Simulation summary

According to SevenNet-0+D3(BJ) (machine-learned potential), Al1 Ga1 Li2 O4 in C222$_{1}$ (+1% biaxial strain in the (001) plane) has a volume of 11.0 Å^3/atom.
At the PBE+D3(BJ) level, Mo1 Se4 Te4 W3 in Cm (-0.8% biaxial strain in the (100) plane) shows a unit-cell parameter a of 27.32 Å, a lattice parameter b of 3.354 Å, a unit cell dimension c of 5.805 Å, a D$_{calc}$ of 9.410 g/cm^3, a nearest-neighbor distance averaged over all atoms of 2.591 Å and a minimum distance from Mo to its nearest neighbors of 2.536 Å.